DFT results

[LDA] rhombohedral Hf1 I6 Na2 (R-3), sheet, 2 layers: calculated direct gap E_g,dir = 2.334 eV
[PBEsol+DMFT] tetragonal Al1 Au3 Mn2 (P4mm): calculated VBM–CBM gap = 0.00 eV
[HSE06] (100) tetragonal Pd8 Te1 surface (I4/mmm), 8.3 Å film: calculated VBM–CBM gap = 0.00 eV
[PBEsol] (110) tetragonal In4 Mn1 Rh5 surface (P4/mmm), 8.9 Å film: E_vac − E_F = 4.71 eV